Calculated properties

Na2LiWO3H3 (space group R3) by HSE06 => formation energy -1.2 eV/atom